r2SCAN run on fluorite-type CoSi2 [Fm-3m], Zn on Co's site (remark: not checked against measurements) finished: isotropic principal value of the elastic dipole (positive if it expands the crystal) = 8.6 eV
scalar-relativistic r2SCAN run on an isolated pair of neutral Br and Mo atoms, lowest electronic state found, classical scattering by the repulsive part of the potential, Br striking Mo at rest, by laboratory energy (remark: not checked against measurements) finished: nuclear stopping cross section (at 183 eV) = 431 eV Å², nuclear stopping cross section (at 550 eV) = 808 eV Å², nuclear stopping cross section (at 1833 eV) = 1430 eV Å², nuclear stopping cross section (at 5498 eV) = 2260 eV Å²
r2SCAN+rVV10 run on adsorbed GaCl₃ on clean Pnma NiSi(010), with b the shortest cell edge, coverage 0.89 per nm², reacted: split into GaCl2 (on Ni and Si) and Cl (on Si), 1 Ga-Cl bond opened (remark: not checked against measurements; the thin slab distorts; counts from the monomer, though the vapour can be largely dimers; the surface is metastable, as it has a lower form; other products may be lower) finished: reactive adsorption energy from the gas (negative if exothermic) = -3.02 eV
HSE06 run on Ga1 In1 O4 Zn1 [P2/m, No. 10], missing oxygen atom next to nitrogen substituting for oxygen, Ga and Zn ordered in rows, charge 0, spin 1/2, on the O site with 2 Ga and 2 Zn at a mean 1.99 Å and the O site with 2 Ga and 2 Zn at a mean 2.03 Å, about C1 symmetry, nucleus: Zn with 4 O at 1.96 to 2.17 Å, 3.32 Å from the atom with the most spin (remark: this charge is never the stable one) finished: quadrupole coupling eQVzz/h of ⁶⁷Zn = 33.8 MHz, field-gradient asymmetry η = 0.26, net spin on the atom (in its Voronoi cell) = 0.146 electrons, net s spin on the atom (in its PAW sphere) = 0.020 electrons, net p spin on the atom (in its PAW sphere) = 0.021 electrons, net d spin on the atom (in its PAW sphere) = 0.007 electrons
r2SCAN run on t-phase Hf₀.₅Zr₀.₅O₂ (space group P42/nmc) with 6.25 cation% Ce, lattice-matched to the polar phase's (111) plane under +1% biaxial strain, own minimum-energy orientation, cation disorder from a single Hf₁₅Zr₁₅Ce₂O₆₄ SQS (remark: the same calculation in r2SCAN+rVV10 missed its lab check; the tetragonal cell is distorted, and is tetragonal only on average; functionals disagree widely; the atoms moved further after the cell was relaxed, which leaves some stress) finished: mean static permittivity (at fixed strain) = 37.5, static permittivity normal to the film (at fixed strain, with its fourfold axis at about 55° to the film's normal) = 37.8, lowest principal static permittivity (at fixed strain) = 20.1, middle principal static permittivity (at fixed strain) = 43.8, highest principal static permittivity (at fixed strain) = 48.6
scalar-relativistic CCSD(T) run on Ni–Hf pair (neutral atoms, isolated), lowest state found, E(AB) − E(A) − E(B) (remark: not checked against measurements; less sure, as one determinant describes the pair poorly) finished: interaction energy (0.9 Å apart) = 219.2 eV
RPBE//rev-vdW-DF2 run on splitting of CH₃NCH* into CH₃N* + CH* on the mixed aluminum/nickel-terminated NiAl(110) surface finished: activation barrier from the adsorbed reactant = 1.08 eV
PBEsol ΔSCF on r2SCAN+rVV10 geometries run on clean C54-TiSi₂(001) slab, surface Ti atom (bonded to 6 Si, and to 5 C of the adsorbate; 0.5 Å above the adsorbate-free surface's top heavy atom) beside intact adsorbed Pt(MeCp)Me3, surface concentration Γ = 0.64 nm⁻² (remark: its lab check passed, but had no case like this; the thin slab distorts; the surface is metastable, as it has a lower form; partly dissociated, with a bond stretched by over 18%; at best metastable, as a reacted form is lower) finished: core-level Ti 2p3/2 binding-energy shift (relative to the substrate's own line) = 0.89 eV
r2SCAN+rVV10 run on hydrogenated amorphous silicon, with 10% H (modelled as H12Si108), one CO molecule, at one cell's lowest site, centred 2.63 Å from the nearest atom of the undisturbed glass, closest contact O to H 2.65 Å, at rest (remark: a learned potential made the glass; for the intact gas, which may also react with the glass) finished: harmonic wavenumber of the guest with the glass held still (highest mode) = 2130 cm-1, harmonic wavenumber of the guest with the glass held still (2nd highest mode) = 140 cm-1, harmonic wavenumber of the guest with the glass held still (3rd highest mode) = 110 cm-1, harmonic wavenumber of the guest with the glass held still (4th highest mode) = 90 cm-1, harmonic wavenumber of the guest with the glass held still (5th highest mode) = 80 cm-1, harmonic wavenumber of the guest with the glass held still (6th highest mode) = 70 cm-1
harmonic transition-state theory on r2SCAN+rVV10//rev-vdW-DF2 run on SiCl₂F₂* -> SiCl₂F* + F* on δ-Ni₂Si(100) with Ni termination, in the b < a < c setting (remark: the same calculation in rev-vdW-DF2 missed its lab check on barriers; the path may rise further; only an estimate, as no saddle converged; further bonds break past the saddle) finished: log10 of the forward rate constant in s⁻¹ (200 °C) = 11.4, log10 of the forward rate constant in s⁻¹ (300 °C) = 11.5, log10 of the forward rate constant in s⁻¹ (400 °C) = 11.5, log10 of the backward rate constant in s⁻¹ (300 °C, per site at unit coverages) = 10.4, log10 of the reaction probability per collision from the gas (300 °C) = 0.0
r2SCAN+rVV10 run on α-cristobalite SiO2(101) with 4.9 single silanols per nm², reaction O-Hf(NEtMe)3* + NH2 → O-Hf(NEtMe)2(NMeCHMe)* + NH3 (hydrogen abstraction by a radical; following O-H* + Hf(NEtMe)4 → O-Hf(NEtMe)3* + HNEtMe; the grafted Hf is bonded to one O and one OH of the surface), 1.63 nm² cell (remark: not checked against measurements; no saddle was found) finished: activation barrier (from the start of the path) = 0.00 eV, overall barrier (largest rise from any state to a later one, desorption included) = 0.14 eV
r2SCAN+rVV10 run on HexSH adsorbed on bare α-MoO3(010), non-dissociative adsorption, θ = 0.77 nm⁻² (remark: the gap nearly closes, so it's sensitive to the cell and method) finished: net Bader charge on the adsorbate = 0.13 e, vacuum level shift on adsorption = -0.43 eV
r2SCAN+rVV10 run on free-standing ZrO₂ slab (parent phase: monoclinic P21/c, orientation: (010), cation layers: 6), 2 added O (peroxo) per side per 27 Å² cell (remark: not checked against measurements) finished: mean bond length of O bound to 4 cations (at the surface) = 2.21 Å, mean Bader charge of O bound to 4 cations (at the surface) = -1.35 e, mean bond length of peroxide O bound to 2 cations (at the surface) = 2.17 Å, mean Bader charge of peroxide O bound to 2 cations (at the surface) = -0.65 e
ωB97X-D3(BJ) run on gaseous AuO⁺, triplet, cation of: gold monoxide finished: Au-O distance = 1.937 Å
RPBE ΔSCF on r2SCAN+rVV10 geometries run on bare Ru(0001), C atom (bonded to 3 F, and to Ru of the surface) of intact adsorbed CF3, coverage 0.99 per nm² (remark: its lab check passed, but had no case like this) finished: core-level C 1s binding energy (from the Fermi level, calibrated to one measured line) = 289.33 eV
r2SCAN run on polar orthorhombic (Pca21) ZrO2 with Al on 3.12% of the cation sites, Gd on 3.12% of the cation sites and compensating vacancies on 1.56% of the O sites, stress-free, one quasi-random Zr30AlGdO63 cell, uniform polarization reversal with the polar and spacer layers swapping roles (remark: not checked against measurements) finished: switching barrier = 23.6 meV per formula unit, energy of the reversed state relative to the start, with the dopants left in place = 20.3 meV per formula unit, spontaneous polarization (half the charge switched along c) = 41.5 μC/cm²
r2SCAN+rVV10 run on single Ga atom on freestanding pristine monolayer 1H-WSe₂, saddle-point geometry for through-sheet diffusion finished: deformation energy of the sheet = 5.87 eV
rev-vdW-DF2 run on the sublimation 1/2 In2(OtBu)6(s) → InC12H27O3(g), molecular crystal, space group P-1, 1 formula unit per primitive cell, an ordered model of a disordered crystal (remark: this method missed its lab check on differences between like compounds; probably too high, as the crystal has no thermal expansion or disorder; a very soft mode may overstate the entropy and pressure) finished: sublimation entropy at 298 K and 1 bar = 242 J/(mol K)
HSE06 run on zincblende SiGe, antimony substituting for silicon next to gallium substituting for silicon, ordered phase of the alloy, minimum-energy defect configuration at each q (remark: not checked against measurements) finished: relaxation volume (charge 0) = 16.5 Å³, slope of the formation energy with tensile biaxial strain in the (001) plane (charge 0, minimum over orientations) = -115 meV/%, slope of the formation energy with tensile biaxial strain in the (001) plane (charge 0, maximum over orientations) = -111 meV/%, slope of the formation energy with tensile strain under uniaxial stress along [110] (charge 0, minimum over orientations) = -55 meV/%, slope of the formation energy with tensile strain under uniaxial stress along [110] (charge 0, maximum over orientations) = -52 meV/%
optB88-vdW//r2SCAN+rVV10 run on clean (111) facet of Cu, reaction [C4H9S]* + HfCl4 → Cl* + [C4H9S]HfCl3 at a full inhibitor layer of butanethiol (bound by BuSH → C4H9S* + ½ H2; 6.1 per nm²), less one molecule per cell,, cell footprint 1.48 nm² (remark: not checked against measurements; from a constrained structure, not a true saddle; the products lie above the transition state; the top may be a constrained point on the way into the layer) finished: transition-state energy (relative to the separated reactants) = 0.31 eV
PBE0-D3(BJ)//ωB97X-D3(BJ) run on reactant complex for gas-phase oxidative addition of N₂H₄ to RhCl(CO) to give Rh(NH₂)₂Cl(CO), triplet state (remark: not checked against measurements) finished: enthalpy at 298 K relative to the separated reactants = -98.6 kJ/mol
optB88-vdW//rev-vdW-DF2 run on CCHCHCCHC(a) → CCHCHC(a) + CHC(a) on the rhodium (111) surface (remark: the same calculation in rev-vdW-DF2 missed its lab check) finished: activation barrier from the adsorbed reactant = 1.51 eV
HSE06 on r2SCAN geometries run on amorphous In-Ga-Zn oxide (In:Ga:Zn = 1:2:1), O atom (bonded to 3 Ga; 3.96 Å from the defect) at interstitial H (charge +1; as a hydroxyl; nearest metals In at 2.7 Å, Ga at 2.9 Å, In at 2.9 Å, Ga at 3.2 Å and Ga at 3.3 Å) (remark: such values missed their lab check; a learned potential made the glass; includes a lasting rearrangement of the glass) finished: quadrupole coupling C_Q of ¹⁷O = 5.33 MHz
r2SCAN+rVV10//rev-vdW-DF2 run on surface dissociation step CH₃N(CH₂)CH₂* + * → CH₃N(CH)CH₂* + H* on Al/Rh-terminated RhAl(110) (remark: the same calculation in rev-vdW-DF2 missed its lab check) finished: activation barrier from the adsorbed reactant = 0.84 eV
rev-vdW-DF2 run on cyclo[CH2CH2CH2CH2CH] adsorbed on Si-terminated TiSi(210) (axes b < c < a) finished: shortest bond from adsorbate C to surface Si = 2.00 Å, shortest bond from adsorbate C to surface Ti = 2.61 Å, shortest bond from adsorbate H to surface Ti = 2.06 Å, longest C-C bond length within the adsorbate = 1.55 Å
PBEsol run on Al3 Ru2 [I4/mmm, No. 139], O atoms randomly occupying interstitial sites, c = 3.0/100 per lattice site finished: shortest distance from O to the nearest O = 2.45 Å, shortest distance from O to the nearest Ru = 2.04 Å, shortest distance from O to the nearest Al = 1.74 Å, shortest distance from Ru to the nearest Ru = 2.72 Å, shortest distance from Ru to the nearest Al = 2.39 Å, shortest distance from Al to the nearest Al = 2.56 Å
r2SCAN run on O_i defect in amorphous In-Ga-Zn oxide, cation ratio In:Ga:Zn = 1:3:6, charge 0, as a peroxide ion, with O bonded to Ga at 1.88 Å, Zn at 2.04 Å, and O bonded to Ga at 1.99 Å, Zn at 2.00 Å (remark: a learned potential made the glass) finished: O-O bond length = 1.477 Å, highest harmonic wavenumber of the defect's atoms, with the host held = 899 cm-1, mean Bader charge of that O = -0.72 e
HSE06-D3(BJ)//r2SCAN+rVV10 run on otherwise clean GaN(11-20), reaction H2O(g) + H* → OH* + H2(g) (exchange with a surface group; the molecule's H atom bonds to the surface group's H atom, and the rest of the molecule stays on the surface) at a surface Ga atom, calculated in a cell of 1.14 square nanometers (remark: its k-points omit Γ, so the gap may be too wide) finished: lowest unoccupied level of the slab (after the step, with any gaseous product gone, relative to vacuum) = -2.96 eV
PBEsol ΔSCF on r2SCAN+rVV10 geometries run on (111) surface of TiN with a full oxygen overlayer where the next nitrogen layer would lie and hydrogen on every third oxygen atom, surface O atom (bonded to 3 Ti, and to Mo of the adsorbate; level with the adsorbate-free surface's top heavy atom) beside the adsorbed product of the step O-H* + MoO2Cl2 → O-MoO2Cl* + HCl, surface concentration Γ = 1.08 nm⁻² (remark: its lab check passed, but had no case like this; an idealized termination; the product may have lower forms) finished: core-level O 1s binding energy (from the Fermi level, calibrated to one measured line) = 531.84 eV
RPBE on r2SCAN+rVV10 geometries run on (001)-oriented polar orthorhombic Hf₀.₅Zr₀.₅O₂ (space group Pca2_1) between short-circuited (111)-oriented tungsten electrodes, MFM stack with abrupt interfaces, single-domain ordered-alloy FE of 8 cation layers, BCC tungsten strained to the FE lattice, P counted from nonpolar cubic fluorite (remark: not checked against measurements; the electrode is strained by up to 6.7%) finished: out-of-plane electric field in the film (negative if it opposes the polarization) = 3.4 MV/cm
r2SCAN ΔSCF run on TiN(001)/a-HfO₂/TiN(001) MIM structure with 5.2 added oxygen atoms per nm², N atom (bonded to 1 C at 1.32 Å, 2 Ti at 2.05 to 2.10 Å and 1 Hf at 2.28 Å; bonded to the added C; 1.2 Å outside the electrode's outer plane) at interstitial C (in the electrode's outer plane) in a stack (remark: atoms' shifts narrowly missed their lab check; one small model of the interface; the stack has a lower, rebuilt form; includes a wider rearrangement of the stack; atoms move off their sites) finished: core-level N 1s binding energy (from the Fermi level, calibrated to one measured line) = 396.97 eV, core-level N 1s binding-energy shift (relative to the mean line inside the electrode without the defect) = -0.32 eV
RPBE//rev-vdW-DF2 run on the reaction Ti(CH3C(CH2)CH3)(CH3)Cl2* → Ti(CH3)Cl2* + CH3C(CH2)CH3* on Al-terminated γ-TiAl(110) (remark: no saddle, as the path falls straight to the products; the top lies below the separated reactants or products) finished: energy of the proposed path's top above the adsorbed reactant = -0.36 eV